{"compound": "Rb2SbBr5", "space_group": "Pnma", "system": "(001) facet", "method": "r2SCAN+rVV10", "surface energy [J m⁻²]": 0.16}
{"compound": "Gd2BiO2", "space_group": "I4/mmm", "system": "(103) surface", "method": "r2SCAN", "surface energy [J m⁻²]": 0.82}
{"compound": "In2ZnTeS3", "space_group": "P3m1", "system": "(0001) facet", "method": "r2SCAN+rVV10", "surface energy [J m⁻²]": 0.21}
{"compound": "KCd2Ge2 (potassium cadmium germanide)", "space_group": "I4/mmm", "system": "(112) facet", "method": "r2SCAN", "surface energy [J m⁻²]": 0.60}
{"compound": "Hf-Al compound Hf2Al", "space_group": "I4/mcm", "system": "(103) facet", "method": "r2SCAN", "surface energy [J m⁻²]": 2.14}
{"compound": "AuCu3-type Tl3Y", "system": "(111) facet", "method": "r2SCAN", "surface energy [J m⁻²]": 0.55}
{"compound": "Hf2WO6 (hafnium tungsten oxide)", "space_group": "C2/m", "system": "(101) facet", "method": "r2SCAN+U+rVV10", "surface energy [J m⁻²]": 1.41}
{"compound": "Ti2Ta3B6 (titanium tantalum boride)", "space_group": "Amm2", "system": "(113) facet", "method": "r2SCAN", "surface energy [J m⁻²]": 3.30}
{"compound": "Co3Si (cobalt silicide)", "space_group": "P6_3/mmc", "system": "(20-21) facet", "method": "r2SCAN", "surface energy [J m⁻²]": 2.02}
{"compound": "LiSrYS3 (lithium strontium yttrium sulfide)", "space_group": "C2/m", "system": "(100) facet", "method": "r2SCAN", "surface energy [J m⁻²]": 0.52}
{"compound": "Os2NbGa", "space_group": "Fm-3m", "system": "(210) surface", "method": "r2SCAN", "surface energy [J m⁻²]": 2.98}
{"compound": "SrSmAlO4 (strontium samarium aluminum oxide)", "space_group": "I4mm", "system": "(100) facet", "method": "r2SCAN", "surface energy [J m⁻²]": 1.43}
{"compound": "G-phase Ni16Sc6Ge7", "system": "(311) facet", "method": "r2SCAN", "surface energy [J m⁻²]": 1.99}
{"compound": "Mg-Ag-Ga compound Mg4Ag2Ga5", "space_group": "P2/m", "system": "(102) facet", "method": "r2SCAN", "surface energy [J m⁻²]": 0.85}
{"compound": "Sr2BiVO6 (strontium bismuth vanadium oxide)", "space_group": "Cmc2_1", "system": "(221) facet", "method": "r2SCAN", "surface energy [J m⁻²]": 0.67}
{"compound": "RbTl3I6O18", "space_group": "P-1", "system": "(100) facet", "method": "r2SCAN", "surface energy [J m⁻²]": 0.31}
{"compound": "HgAg2SiO4", "space_group": "I-4", "system": "(001) facet", "method": "r2SCAN", "surface energy [J m⁻²]": 0.33}
{"compound": "Ni5B3 (nickel boride)", "space_group": "I4/mcm", "system": "(112) facet, spin polarization neglected", "method": "r2SCAN", "surface energy [J m⁻²]": 2.32}
{"compound": "Gd-Mg-In compound GdMgIn", "space_group": "P-62m", "system": "(20-21) facet", "method": "r2SCAN", "surface energy [J m⁻²]": 1.08}
{"compound": "Mg-Ni-Rh compound Mg4NiRh3", "space_group": "R-3m", "system": "(10-11) facet, spin polarization neglected", "method": "r2SCAN", "surface energy [J m⁻²]": 1.81}
{"compound": "PbY4Ti3O14", "space_group": "R-3m", "system": "(11-20) surface", "method": "r2SCAN", "surface energy [J m⁻²]": 1.28}
{"compound": "Y-Pt-In compound Y2Pt3In5", "space_group": "Cmc2_1", "system": "(041) facet", "method": "r2SCAN", "surface energy [J m⁻²]": 1.12}
{"compound": "Cu4SiP8", "space_group": "I4_1/a", "system": "(231) facet", "method": "r2SCAN+rVV10", "surface energy [J m⁻²]": 1.06}
{"compound": "Ba2Al7Si (barium aluminum silicide)", "space_group": "P4mm", "system": "(112) facet", "method": "r2SCAN", "surface energy [J m⁻²]": 0.76}